We ran DFT-r2SCAN on the (102) surface of Na2SrMg(PO4)2 (C2/c) (ending in Na (out of Na2SrMgO2) over O, O, O, P, NaSrMgO2 (out of Na2SrMgO2) and P) and found that its surface energy γ is 0.84 J m-2.